Computed values

When SiH3CH3 on Si-terminated tetragonal MoSi2(112) with 9.7 CO nm⁻² preadsorbed (slab cell with a surface area of 1.24 nm²) is calculated with rev-vdW-DF2 (remark: the surface itself rearranges; the layer rearranges into a lower form than its reference; an adsorbed state may be short-lived; the layer has a lower arrangement that the search missed; may include a further rebuilding of the surface), the C-H bond length within the adsorbate is 1.10 Å, the C-Si bond length within the adsorbate is 1.86 Å and the longest Si-H bond length within the adsorbate is 1.56 Å.